{"compound": "O11Te4Y2", "space_group": "C2/c", "system": "p-type carriers", "method": "r2SCAN+SOC", "thermoelectric power at 900 K and a carrier density of 1e+18 cm⁻³ [uV/K]": 770, "thermoelectric power at 900 K and a carrier density of 1e+19 cm⁻³ [uV/K]": 571, "thermoelectric power at 900 K and a carrier density of 1e+20 cm⁻³ [uV/K]": 374, "thermoelectric power at 900 K and a carrier density of 1e+21 cm⁻³ [uV/K]": 182}